First-principles data

compound  symmetry  system  theory  remark  result
Y2ScAu2  P4/mbm  -  DFT (r2SCAN)  -  average volume per atom 24.0 Å^3/atom
In8P3As5  P3m1  neutral As vacancy (site 2 of 5), 48-atom cell  HSE03  -  calculated energy of the lowest unoccupied state relative to the highest occupied state 0.000 eV; largest atomic spin magnetic moment 0.076 μ_B
(0001)-oriented Fe3Si surface  P6_3/mmc  6.1-Å-thick slab  DFT (PBEsol)  -  magnetic moment 1.36 μB/atom
HgCdTe2  I-42d  substitutional Pb impurity at the Cd site, 1 of 8 replaced  DFT (r2SCAN)  -  net spin magnetisation per cell 0.000 μ_B; largest atomic spin magnetic moment 0.000 μ_B
InSiTe3  P-31m  -  evGW0@r²SCAN  -  calculated smallest valence-to-conduction band gap at the same k-point 1.391 eV
double perovskite NbAlSr2O6  -  substitutional Re impurity at the Nb site, 1 of 4 replaced  hybrid DFT (HSE06)  -  calculated widest gap in the density of states around EF 1.428 eV; calculated energy of the lowest unoccupied state relative to the highest occupied state 1.313 eV; net spin magnetisation per cell 2 μ_B; largest atomic spin magnetic moment 1.601 μ_B
Hf2Pt2S3Se5  -  Te substituting for S (site 1 of 3) in a sheet, 1 in 9  HSEsol  -  electron affinity χ 4.82 eV
La3Ru2Sn7  P2/m  neutral La vacancy (next to 4 Ru and 10 Sn), 24-atom cell, from the pure elements  hybrid DFT (HSE06)  doubtful: it includes the strain energy of another functional's geometry  energy of formation 4.15 eV
Rh6CaAs4  P-6m2  substitutional Bi impurity at the As site (9-fold site), 1 of 12 replaced  DFT (PBEsol)  -  energy of substitution 2.08 eV
Al3GaN2Sb2  Cmm2  substitutional Se impurity at the Sb site, 1 of 8 replaced  PET-MAD-S 1.6 (machine-learned potential)  -  energy of substitution -0.92 eV
Sn2CdPb3S6  P-1  neutral Sn-on-Pb antisite (site 1 of 2), 36-atom supercell, elemental reference states  WC  doubtful: it includes the strain energy of another functional's geometry  energy of formation 0.23 eV
RbNaTlBi  R3m  (11-20) surface, 10.6 Å film  TM  -  VBM depth below vacuum 2.97 eV
Ag2BaGeSe2S2  Fmm2  -  DFT (r2SCAN)  -  average volume per atom 25.3 Å^3/atom
MgCdZn4O6  P3  neutral O vacancy (next to 1 Cd, 1 Mg and 2 Zn), 36-atom cell, from the pure elements  SevenNet-l3i5 (machine-learned potential)  -  energy of formation 3.95 eV
RhCo8  I4/mmm  (100) surface, 3.7 Å film  DFT (r2SCAN)  -  E_surf 2.57 J m-2
AuAsO4  I-4  (100) surface, 15.1 Å film  HSEsol+SOC  -  electron affinity χ 5.69 eV
Ni2MoGe3  Pmc21  -  DFT (PBEsol)  -  Debye characteristic temperature from elastic data 451.0 K
(110)-oriented L10 NiCo surface  P4/mmm  3.4-Å-thick slab  DFT (LDA)  -  density of states within about 0.2 eV of the Fermi energy 1.536 states/eV per atom; electron spin polarization in an energy window around EF -76.58 %; largest atomic spin magnetic moment 1.782 μ_B
Bi3Ba2SbO8  Cm  -  rev-vdW-DF2  -  average volume per atom 20.0 Å^3/atom
Rh2V3Ta3  R32  -  MACE-MPA-0 (machine-learned potential)  -  lowest zone-center optical phonon frequency (negative if imaginary) 96.27 cm^-1
B2 AlPd  Pm-3m  substitutional Au impurity at the Pd site, 1 of 16 replaced  DFT (PBEsol)  -  energy of substitution 1.04 eV
Pd4RuTi3  P4/mmm  -  DFT (r2SCAN)  -  unit-cell edge length a 3.180 Å; unit-cell edge length c 11.89 Å; ρ_calc 9.262 g cm⁻³; average nearest-neighbour interatomic distance 2.637 Å; shortest nearest-neighbor distance 2.611 Å
spinel ZnGa2O4  Fd-3m  Pb substituting for Ga, 1 in 8  hybrid DFT (HSE06)  doubtful: it includes the strain energy of another functional's geometry  energy of substitution 5.22 eV
Hg6S5Te  C2  substitutional Cl impurity at the S site (site 3 of 3), 1 of 15 replaced  r²SCAN+D3(BJ)  -  unit-cell edge length a 7.411 Å; cell parameter along the b axis 4.179 Å; unit-cell edge length c 19.48 Å; ⟨d⟩ from the doped site to its 2 NNs 2.647 Å